Simulation summary

According to PBEsol, RbGaGeBr6 (space group P312) has a unit cell dimension a of 6.918 Å, a lattice constant c of 7.565 Å, a ρ_calc of 3.746 g/cm³, a mean nearest-neighbour distance of 2.666 Å and a Br–neighbour distance averaged over the 2 closest atoms of 2.662 Å.

According to r2SCAN, Ru2RhNiAl4 (space group No. 25) has a unit cell dimension a of 3.009 Å, a cell length b of 4.134 Å, a lattice constant c of 8.298 Å, a ρ_calc of 7.590 g/cm³, a mean nearest-neighbour distance of 2.522 Å and a distance from rhodium to the closest atom in its first coordination shell of 2.502 Å.

According to r2SCAN, HfZrSi2O8 (space group No. 82) (+1.2% biaxial strain in the (001) plane) has a unit cell dimension a of 4.786 Å, a lattice constant c of 10.39 Å, a ρ_calc of 6.337 g/cm³, a mean nearest-neighbour distance of 1.742 Å, a distance from zirconium to the closest atom in its first coordination shell of 2.172 Å and a longest center-to-vertex distance in the Zr coordination polyhedron of 2.261 Å.

At the r2SCAN level, Hf2Sb (space group I4/mmm) shows a unit cell dimension a of 3.693 Å, a lattice constant c of 9.535 Å, a ρ_calc of 12.23 g/cm³ and a mean nearest-neighbour distance of 3.035 Å.

According to r2SCAN+D3(BJ), 2H-tungsten(IV) sulfide (-3% uniaxial strain along [1-100]) has a unit cell dimension a of 3.104 Å, a lattice constant c of 12.45 Å, a ρ_calc of 7.786 g/cm³, a mean nearest-neighbour distance of 2.381 Å, a distance from tungsten to the closest atom in its first coordination shell of 2.381 Å and a longest center-to-vertex distance in the W coordination polyhedron of 2.406 Å. When unstrained WS2 (hexagonal, P63/mmc) is measured, the density is 7.5 g/cm³ (298 K). When unstrained WS2 (tungstenite, P63/mmc) is measured, a = 3.18 Å.

At the r2SCAN level, Sc3Zn2Ga (space group P-3m1) (+1.6% biaxial strain in the (0001) plane) shows a unit cell dimension a of 4.786 Å, a lattice constant c of 5.749 Å, a ρ_calc of 4.882 g/cm³, a mean nearest-neighbour distance of 2.832 Å, a distance from zinc to the closest atom in its first coordination shell of 2.811 Å and a longest center-to-vertex distance in the Zn coordination polyhedron of 3.407 Å.

At the HSE06 level, MgHgZnSe3 (space group No. 156) (-2% biaxial strain in the (11-20) plane) shows a unit cell dimension a of 4.165 Å, a lattice constant c of 10.08 Å, a ρ_calc of 5.673 g/cm³, a mean nearest-neighbour distance of 2.514 Å, a distance from selenium to the closest atom in its first coordination shell of 2.442 Å and a longest center-to-vertex distance in the Se coordination polyhedron of 2.635 Å.

At the r2SCAN level, Cu2GaAlSe4 (space group I-42m) shows a unit cell dimension a of 5.542 Å, a lattice constant c of 11.29 Å, a ρ_calc of 5.167 g/cm³ and a mean nearest-neighbour distance of 2.408 Å.

At the r2SCAN level, Pb2CdS2Se (space group No. 8) (+2% biaxial strain in the (001) plane) shows a unit cell dimension a of 18.08 Å, a cell length b of 4.342 Å, a lattice constant c of 4.341 Å, a ρ_calc of 6.755 g/cm³, a mean nearest-neighbour distance of 2.681 Å and a distance from lead to the closest atom in its first coordination shell of 2.754 Å.

According to r2SCAN, BaVBiO6 (space group No. 149) has a unit cell dimension a of 5.358 Å, a lattice constant c of 5.669 Å, a ρ_calc of 5.811 g/cm³ and a mean nearest-neighbour distance of 2.003 Å.

According to PBEsol, Sr3Bi2 (space group P-3m1) has a unit cell dimension a of 5.624 Å, a lattice constant c of 7.154 Å, a ρ_calc of 5.769 g/cm³ and a mean nearest-neighbour distance of 3.382 Å.

According to r2SCAN, Ta4Al2CN (space group P-3m1) has a unit cell dimension a of 3.015 Å, a lattice constant c of 14.22 Å, a ρ_calc of 11.93 g/cm³ and a mean nearest-neighbour distance of 2.343 Å.

At the r2SCAN level, Ta2Si3C5 (space group P3m1) (-0.75% uniaxial strain along [0001]) shows a unit cell dimension a of 3.189 Å, a lattice constant c of 13.44 Å, a ρ_calc of 7.099 g/cm³, a mean nearest-neighbour distance of 1.934 Å, a distance from silicon to the closest atom in its first coordination shell of 1.888 Å and a longest center-to-vertex distance in the Si coordination polyhedron of 1.963 Å.

According to r2SCAN, BaSrCu2S2F2 (space group P4mm) has a unit cell dimension a of 4.012 Å, a lattice constant c of 8.878 Å, a ρ_calc of 5.277 g/cm³, a mean nearest-neighbour distance of 2.453 Å, a distance from barium to the closest atom in its first coordination shell of 2.614 Å and a longest center-to-vertex distance in the Ba coordination polyhedron of 2.614 Å.

At the r2SCAN level, Pd3AuSn2 (space group No. 164) shows a unit cell dimension a of 4.570 Å, a lattice constant c of 5.745 Å, a ρ_calc of 12.04 g/cm³ and a mean nearest-neighbour distance of 2.737 Å.

According to HSE06, Cs2MoOBr5 (space group No. 107) has a unit cell dimension a of 7.729 Å, a lattice constant c of 10.90 Å, a ρ_calc of 3.965 g/cm³ and a mean nearest-neighbour distance of 2.667 Å.